Calculated properties

We ran optB88-vdW on La2InScO6 (R3) and found that its E_f is -3.35 eV per atom.
We ran PET-OMat-S (machine-learned potential) on Ta2WNb2MoC3N3 (Cm) and found that its E_f is -0.59 eV per atom.
When Ta2VN3 (P-6) is calculated with PET-MAD-S 1.6 (machine-learned potential), the E_f is -1.21 eV per atom.
When ordered InCl0.5Br0.5 (No. 38) is calculated with rev-vdW-DF2, the E_f is -0.92 eV per atom.
When AgCu2Sn intermetallic (No. 25) is calculated with PET-OMat-S (machine-learned potential), the E_f is 0.05 eV per atom.
When Ba2Mg3Hf2Co2 intermetallic (No. 10) is calculated with PET-OMat-S (machine-learned potential), the E_f is 0.14 eV per atom.
We ran MACE-MPA-0+D3(BJ) (machine-learned potential) on ordered Hf0.8Zr0.2Se2 (No. 12) and found that its E_f is -1.37 eV per atom.
We ran PET-OMAD-S+D3(BJ) (machine-learned potential) on an isolated sheet of BiSb3Se4Te2 (No. 6) (1 layer thick) and found that its E_f is -0.08 eV per atom.
We ran PBEsol on ordered Ga0.5Sc0.5N (No. 160) and found that its E_f is -1.09 eV per atom.
We ran MACE-MPA-0 (machine-learned potential) on SnGeCSiO8 (Imm2) and found that its E_f is -1.70 eV per atom.
We ran MACE-MPA-0 (machine-learned potential) on ordered Sn0.5Si0.5O2 (No. 30) and found that its E_f is -2.17 eV per atom.
We ran LDA on an isolated sheet of ordered In0.5Ga0.5S (No. 160) (1 layer thick) (remark: doubtful: it includes the strain energy of another functional's geometry) and found that its E_f is -0.63 eV per atom.
When NiSe (nickel selenide) (No. 129) is calculated with LDA (remark: doubtful: it includes the strain energy of another functional's geometry), the E_f is -0.14 eV per atom. In experiments on NiSe (phase not stated), the formation enthalpy is -74.893 kJ/mol.
When SnSi (Pmma) is calculated with PBE, the E_f is 0.16 eV per atom.
When 3R-NbS2 is calculated with rev-vdW-DF2, the E_f is -1.21 eV per atom. In the lab, NbS2 (phase not stated) shows a formation enthalpy of -356 kJ/mol, or -1.23 eV/atom (298.15 K).
We ran LDA on Sn2BiNbO6 (tin bismuth niobium oxide) (No. 146) (remark: doubtful: it includes the strain energy of another functional's geometry) and found that its E_f is -1.90 eV per atom.